First-principles data

N dangling bond backed by three Ga, with the N replaced by O, near the Si3N4/polar Al0.25Ga0.75N interfaces, in the Al0.25Ga0.75N, 1.0 Å away from interface 2 with Si3N4, nitrogen face (000-1) / hybrid DFT (HSE06) (remark: one site in one model; not checked against measurements) / passivation reaction energy (negative if exothermic) exchanging atoms with O2 molecules and N2 molecules (Fermi level at mid-gap of Al0.25Ga0.75N): -4.00 eV
Cl-terminated Ge(110), reaction PH3(g) + Cl* → PH2* + HCl(g) (exchange with a surface group; the two bonds swap partners) at a surface Ge atom, 1.36 nm² simulation cell / rev-vdW-DF2//r²SCAN+rVV10 (remark: not checked against measurements; includes the strain of a crowded layer) / activation barrier (from the adsorbed state): 2.01 eV / transition-state energy (relative to the separated reactants): 1.74 eV / reverse barrier (from the adsorbed products): 1.98 eV / overall barrier (largest rise from any state to a later one, desorption included): 2.01 eV